Formula, Space group, Case, Functional, Remark, Work function [eV]
W3Al8, -, "(100) film, about 13 Å thick ({320} on the underlying tetragonal axes), with Ti for the outermost Al", DFT (r2SCAN), -, 3.52
Mo2V5, -, "thin film exposing the (100) face, around 9 Å thick, {332} surface in the parent cubic setting, substitutional Nb on the outermost V sites", HISS, -, 3.51
rhombohedral AlRhCa2(11-20) surface, "R3m, No. 160", 4.2 Å thick film, DFT (r2SCAN), -, 2.74
Ir3Si, -, "thin film exposing the (101) face, ~11 Å thick", hybrid DFT (HSE06), -, 5.07
trigonal Rh3MnSc2(10-10) surface, "P-3m1, No. 164", 11.5 Å thick film, hybrid DFT (HSE06), -, 3.48
Mo4W4Ta, -, "thin film exposing the (100) face, approximately 10 Å thick, indexed in the ordered unit cell, with Ti on the outermost Mo sites", DFT (PBEsol), -, 3.76
Pd2ScY, -, "thin film exposing the (110) face, ca. 7 Å thick, outermost palladium exchanged for platinum", DFT (PBEsol), -, 3.49
orthorhombic SnPtTe(100) surface, "Pca2_1, No. 29", 6.5 Å thick film, BEEF-vdW, -, 4.53
Sc4FeAl3, P4/mmm, "(110) surface, 11.3 Å film", DFT-LDA, -, 4.06
Ir2Sn3, C2/c, "(110) surface, 10.3 Å film", r²SCAN+SOC, -, 4.52
Sc4HfN5, Immm, "(010) surface, 4.5 Å film", r²SCAN+SOC, -, 2.16
Ca2VIr3, P63/mmc, "(10-10) surface, 9.5 Å film", DFT (PBEsol), -, 3.14
Y3PdCu2, P4/mmm, "(101) surface, 9.8 Å film", HISS, -, 3.46
Ti2ZrSe6, -, "V_Se^× center (next to 1 Ti and 2 Zr) in a sheet, 27-atom supercell", r²SCAN+D3(BJ), -, 5.10
Zr2AuB2, Cmmm, "(110) surface, 12.2 Å film", hybrid DFT (HSE06), -, 3.40
monoclinic FeRbS2(001) surface, "C2/c, No. 15", 7.2 Å thick film, DFT (PBEsol), -, 4.42
tetragonal AlFe5V4(110) surface, "P4/mmm, No. 123", 4.0 Å thick film, DFT (r2SCAN), doubtful, 4.39
tetragonal MoTa2O6(001) surface, "P4_2/mnm, No. 136", 8.5 Å thick film, r²SCAN+rVV10, -, 3.56
tetragonal SnAu4Y(110) surface, "P4/mmm, No. 123", 10.3 Å thick film, DFT-LDA, -, 4.34
BaCuO2, P3121, "(10-10) surface, 16.3 Å film", DFT (PBEsol), -, 3.88
tetragonal Al4CuIr5(110) surface, "P4/mmm, No. 123", 4.2 Å thick film, r²SCAN+rVV10, -, 5.07
rhombohedral Bi2SnHg(11-20) surface, "R-3m, No. 166", 8.8 Å thick film, r²SCAN+rVV10, -, 4.33
rhombohedral InTi2N(11-20) surface, "R-3m, No. 166", 9.2 Å thick film, hybrid DFT (HSE06), -, 3.57
tetragonal Sn4AgSe5(110) surface, "I4/m, No. 87", 13.0 Å thick film, DFT (PBEsol), -, 4.51
SnSiTe3, P-31m, "sheet, 2 layers", rVV10, -, 5.03
tetragonal Rh2TaHf3(110) surface, "P4/mmm, No. 123", 9.2 Å thick film, hybrid DFT (HSE06), -, 4.19
hexagonal Co6ScGe4Si2(10-11) surface, "P6/mmm, No. 191", 3.7 Å thick film, vdW-DF3-opt2, -, 4.82
Pt2TaMg, -, "thin film exposing the (110) face, ca. 12 Å thick, outermost magnesium exchanged for cadmium", DFT (PBEsol), -, 4.75
NiRuW2, -, "thin film exposing the (100) face, ~8 Å slab cut parallel to the {110} planes of the tetragonal parent structure", vdW-DF-cx, -, 4.25
Ca2Zn3, Immm, "(100) surface, 6.6 Å film", hybrid DFT (HSE06), -, 3.00
monoclinic Ni3PtSi4(010) surface, "P2_1/m, No. 11", 8.5 Å thick film, DFT (r2SCAN), -, 4.78
Sn2Ca2AsP, -, "thin film exposing the (110) face, ca. 12 Å thick, outermost calcium exchanged for yttrium", HISS+SOC, -, 3.71